Computed values

| Crystal | Symmetry | Theory | Remark | Formation enthalpy [eV/atom] |
|---|---|---|---|---|
| In3BAl2Sb6 | Pmm2, No. 25 | optB88-vdW | doubtful: it includes the strain energy of another functional's geometry | 0.04 |
| SnWS4 | P2/m, No. 10 | BEEF-vdW | - | -0.44 |
| HfMo2Si2C5 | R3m, No. 160 | DFT-r2SCAN | - | 0.15 |
| Nb4ZnSiC2 | P-6m2, No. 187 | SevenNet-0 (machine-learned potential) | - | -0.51 |
| ZnSbInS4 | Imma, No. 74 | DFT-r2SCAN | - | -0.60 |
| YScV2O8 | I-4, No. 82 | DFT (LDA) | - | -3.26 |
| Cr4Ga | I4/m, No. 87 | r2SCAN+rVV10 | doubtful: it includes the strain energy of another functional's geometry | 0.18 |
| Sr2IrH5 | I4mm, No. 107 | DFT-r2SCAN | - | -0.70 |